At the PBEsol level, BaCaAu2Ag2 intermetallic (P-3m1, trigonal) shows an elastic stiffness c33 of 65.75 GPa, an elastic stiffness c44 of 18.70 GPa, a Voigt-Reuss-Hill Poisson ratio ν_VRH of 0.342, a polycrystalline longitudinal elastic wave velocity v_l of 3.031 km s⁻¹, a speed of sound (shear waves, polycrystal) of 1.484 km s⁻¹ and a Debye characteristic temperature from elastic data of 170.3 K.
According to PBEsol, the lanthanum zirconium bismuth oxide LaZrBiO6 (P312, trigonal) has an elastic stiffness c33 of 128.6 GPa, an elastic stiffness c44 of 54.13 GPa, a Voigt-Reuss-Hill Poisson ratio ν_VRH of 0.330, a polycrystalline longitudinal elastic wave velocity v_l of 5.301 km s⁻¹, a speed of sound (shear waves, polycrystal) of 2.668 km s⁻¹ and a Debye characteristic temperature from elastic data of 360.7 K.
At the HSE06 level, Pt2ZnGa2 (P-3m1) shows an elastic stiffness c33 of 268.1 GPa, an elastic stiffness c44 of 47.71 GPa, a Voigt-Reuss-Hill Poisson ratio ν_VRH of 0.349, a polycrystalline longitudinal elastic wave velocity v_l of 4.221 km s⁻¹, a speed of sound (shear waves, polycrystal) of 2.035 km s⁻¹ and a Debye characteristic temperature from elastic data of 268.6 K.
At the PBEsol level, Ba2BO3Br (P-3m1, trigonal) shows an elastic stiffness c33 of 63.39 GPa, an elastic stiffness c44 of 14.05 GPa, a Voigt-Reuss-Hill Poisson ratio ν_VRH of 0.308, a polycrystalline longitudinal elastic wave velocity v_l of 4.012 km s⁻¹, a speed of sound (shear waves, polycrystal) of 2.112 km s⁻¹ and a Debye characteristic temperature from elastic data of 257.8 K.
According to PBEsol, TaVSi2P2 (P4mm, tetragonal) has an elastic stiffness c33 of 438.4 GPa, an elastic stiffness c44 of 66.58 GPa, a Voigt-Reuss-Hill Poisson ratio ν_VRH of 0.253, a polycrystalline longitudinal elastic wave velocity v_l of 6.858 km s⁻¹, a speed of sound (shear waves, polycrystal) of 3.943 km s⁻¹ and a Debye characteristic temperature from elastic data of 542.3 K.
At the HSE06 level, Zr8MgAl (P4/m) shows an elastic stiffness c33 of 104.6 GPa, an elastic stiffness c44 of 60.75 GPa, a Voigt-Reuss-Hill Poisson ratio ν_VRH of 0.304, a polycrystalline longitudinal elastic wave velocity v_l of 4.908 km s⁻¹, a speed of sound (shear waves, polycrystal) of 2.605 km s⁻¹ and a Debye characteristic temperature from elastic data of 307.9 K.
According to PBEsol, KInO2 (P-3m1) has an elastic stiffness c33 of 203.1 GPa, an elastic stiffness c44 of 23.84 GPa, a Voigt-Reuss-Hill Poisson ratio ν_VRH of 0.292, a polycrystalline longitudinal elastic wave velocity v_l of 5.346 km s⁻¹, a speed of sound (shear waves, polycrystal) of 2.896 km s⁻¹ and a Debye characteristic temperature from elastic data of 393.4 K.
At the PBEsol level, the zirconium tungsten aluminum carbide ZrW2AlC2 (P63/mmc, hexagonal) shows an elastic stiffness c33 of 382.0 GPa, an elastic stiffness c44 of 164.9 GPa, a Voigt-Reuss-Hill Poisson ratio ν_VRH of 0.273, a polycrystalline longitudinal elastic wave velocity v_l of 6.094 km s⁻¹, a speed of sound (shear waves, polycrystal) of 3.406 km s⁻¹ and a Debye characteristic temperature from elastic data of 481.6 K.
According to PBEsol, Au2PdIn intermetallic (I-4m2, tetragonal) has an elastic stiffness c33 of 176.3 GPa, an elastic stiffness c44 of 37.32 GPa, a direction-averaged Drude plasma frequency of 7.151 eV, a Drude plasma frequency for light polarized in the basal plane of 6.524 eV, an intraband plasma frequency ω_p (E ∥ c) of 8.263 eV and a ρ_0λ averaged over transport directions of 9.400 10⁻¹⁶ Ω m².
According to PBEsol, the barium platinum hydride Ba2PtH4 (I4/mmm, tetragonal) has an elastic stiffness c33 of 61.64 GPa, an elastic stiffness c44 of 8.74 GPa, a Voigt-Reuss-Hill Poisson ratio ν_VRH of 0.324, a polycrystalline longitudinal elastic wave velocity v_l of 2.979 km s⁻¹, a speed of sound (shear waves, polycrystal) of 1.521 km s⁻¹ and a Debye characteristic temperature from elastic data of 198.7 K.
According to PBEsol, BaMgPF (P4/nmm) has an elastic stiffness c33 of 69.07 GPa, an elastic stiffness c44 of 30.91 GPa, a Voigt-Reuss-Hill Poisson ratio ν_VRH of 0.250, a polycrystalline longitudinal elastic wave velocity v_l of 4.782 km s⁻¹, a speed of sound (shear waves, polycrystal) of 2.760 km s⁻¹ and a Debye characteristic temperature from elastic data of 328.1 K.
According to rVV10, In3GaSe2S2 (R3m, rhombohedral) has an elastic stiffness c33 of 38.96 GPa, an elastic stiffness c44 of 10.21 GPa and a Voigt-Reuss-Hill Poisson ratio ν_VRH of 0.276.